DFT results

With MACE-MPA-0 (machine-learned potential), we obtain for Mo substituting for Ti in Ti2HfCN2 (P-3m1) (1 in 8) a substitution energy of 2.0 eV.